First-principles data

We ran transition-state theory on optB88-vdW//r2SCAN+rVV10 on tetrakis(tert-butoxo)hafnium adsorbed on a full inhibitor layer of (dimethylamino)trimethylsilane (bound by SiMe3(NMe2) → SiC5H14N* + ½ H2; 1.9 per nm²), less one molecule per cell, on bare Ru(0001) (1.57 nm² cell, gas at 10 Pa) (remark: not checked against measurements; the inhibitors move aside, over an unknown barrier; with estimated vibrations) and found that its log10 of the equilibrium fractional coverage by the intact molecule, ignoring reactions (250 °C) is -3.4. We ran transition-state theory on rev-vdW-DF2//r2SCAN+rVV10 on methoxytrimethylsilane adsorbed on amorphous Si<sub>3</sub>N<sub>4</sub> surface with 4.3 NH<sub>2</sub> nm⁻² and 4.3 NH nm⁻² (at a gas pressure of 10 Pa, in a 1.16 nm² simulation cell) (remark: not checked against measurements; one patch of a glass that a learned potential made; the slab has a lower form) and found that its log10 of the equilibrium fractional coverage by the intact molecule, ignoring reactions (250 °C) is -8.0. When (cyclopentadienyl)tris(dimethylamido)hafnium adsorbed on OH-terminated amorphous SiO<sub>2</sub> (4.1 OH nm⁻²) (at a gas pressure of 10 Pa, in a 1.45 nm² simulation cell) is calculated with transition-state theory on ωB97M-V//r2SCAN+rVV10 (remark: not checked against measurements; one patch of a glass that a learned potential made; the slab has a lower form), the log10 of the equilibrium fractional coverage by the intact molecule, ignoring reactions (250 °C) is -4.7. When WOCl4 adsorbed on bare W(110) surface (at a gas pressure of 10 Pa, in a 1.13 nm² simulation cell) is calculated with transition-state theory on optB88-vdW//r2SCAN+rVV10 (remark: not checked against measurements; the adsorbed molecule has a nearly broken bond), the log10 of the equilibrium fractional coverage by the intact molecule, ignoring reactions (250 °C) is 0.0. We ran transition-state theory on rev-vdW-DF2//r2SCAN+rVV10 on MoO2Cl2 adsorbed on a full inhibitor layer of dichlorodimethylsilane (bound by SiMe2Cl2 + H* → SiC2H6Cl* + HCl; 3.6 per nm²) on amorphous Al2O3 with 7.2 OH per nm² (1.11 nm² cell, gas at 10 Pa) (remark: not checked against measurements; one patch of a glass that a learned potential made; the slab has a lower form; with estimated vibrations) and found that its log10 of the equilibrium fractional coverage by the intact molecule, ignoring reactions (400 °C) is -10.6.